rhombohedral Zr3Pd4 [R-3], Cu replacing Pd (site 2 of 3), 1 in 16 by DFT (r2SCAN) -> length of lattice vector a 12.59 Å, lattice parameter c 5.517 Å, mean distance between the dopant and its 8 nearest neighbours 2.874 Å, ΔV/V (per-atom volumes) -0.113 %
trigonal Sc3C2 [P-3m1], neutral C vacancy, 35-atom cell, C-rich by DFT (r2SCAN) -> E_f 0.93 eV
tetragonal ScHfZn2 [P4/mmm], (110) surface, 6.9 Å film by hybrid DFT (HSE06) -> density of states N(E) averaged over approximately EF ± 0.2 eV 0.803 states/eV per atom
orthorhombic Mg2ZnO3 [Ama2] by SevenNet-0 (machine-learned potential) -> atomic volume 15.0 Å^3/atom